DFT results

[r²SCAN] B3As2Sb (P3m1), (11-20) surface, 7.0 Å film: surface energy = 1.29 J/m²
[GGA-PBE] Al6P2As3Sb (010) surface (Cm), t_film = 12.1 Å: electron affinity = 3.87 eV
[PBE+D3(BJ)] ordered ZnS0.8Se0.2 (Cm), Ga at the Zn position (site 3 of 5), 1-in-15 replacement (remark: doubtful: the moment doesn't fit the electron count, so bands are partly filled on this k-mesh): calculated widest gap near the Fermi level = 0.977 eV, calculated gap between filled and empty levels = 0.000 eV
[GGA-PBE] ordered Sn0.5Si0.5O2 (Cmmm): volume = 10.3 Å³ per atom
[r²SCAN] Sn2Si4CGe5 (P1): lattice constant a = 3.925 Å, lattice constant b = 6.796 Å, lattice constant c = 10.33 Å
[r²SCAN] AlBN2 (R3m): volume = 8.2 Å³ per atom
[GGA-PBE] thortveitite-type Mg2As2O7, neutral H interstitial, simulation box of 33 atoms: calculated widest gap near the Fermi level = 1.326 eV, calculated gap between filled and empty levels = 1.326 eV
[revPBE] PtNiSi2 (100) surface (Pmn21), t_film = 3.5 Å (remark: doubtful: it includes the strain energy of another functional's geometry): surface energy = 1.38 J/m²